adsorbate-free W (110) facet, surface W atom (bonded to 10 W, and to O, C and W of the adsorbate; 0.2 Å above the adsorbate-free surface's top heavy atom) beside the adsorbed product of the step W(CO)6 → W(CO)5* + CO*, coverage 0.88 per nm² by PBEsol ΔSCF on r2SCAN+rVV10 geometries (remark: its lab check passed, but had no case like this; the product may have lower forms) -> Fermi-referenced W 4f7/2 XPS binding energy calibrated to a single measured peak 31.43 eV, EB(W 4f7/2) − EB(substrate W 4f7/2) 0.04 eV